wurtzite zinc oxide in P6_3mc, silver substitutional on zinc complexed with a nitrogen substitutional on oxygen, charge +1, spin 1/2, about Cs symmetry, nucleus: O with 4 Zn at 1.93 to 2.03 Å, 4.8 Å from the atom with the most spin / HSE06 (remark: this charge is never the stable one; the ground state is unsure) / ¹⁷O isotropic hyperfine coupling constant 11.4 MHz / uniaxial hyperfine constant b of the oxygen-17 nucleus (A∥ = a + 2b) 4.30 MHz / e²qQ/h for ¹⁷O -1.57 MHz / asymmetry parameter η 0.53 / Voronoi atomic spin population ρ -0.026 electrons / integrated s spin density inside the atomic PAW sphere -0.002 electrons
diamond cubic silicon in Fd-3m, substitutional selenium dopant complexed with interstitial chlorine, charge 0, spin 1/2, about Cs symmetry, nucleus: Si with 4 Si at 2.35 to 2.36 Å, 4.65 Å from the atom with the most spin, mean of 2 alike / HSE06 (remark: probably depends on the cell's size; sensitive to the k-mesh) / Voronoi atomic spin population ρ 0.004 electrons / integrated s spin density inside the atomic PAW sphere 0.002 electrons